Q: What does r²SCAN give for Dy2HoLi3Se6 (space group C2/m)?
A: The average QTAIM charge of Li is 0.91 e, the average QTAIM charge of Dy is 1.88 e, the average QTAIM charge of Ho is 1.89 e and the average QTAIM charge of Se is -1.40 e.